Simulation summary

According to HSE06, C4H4N4Cl2 [P21/c] has a calculated direct band gap of 3.00 eV and a calculated SOC-corrected band gap of 2.91 eV.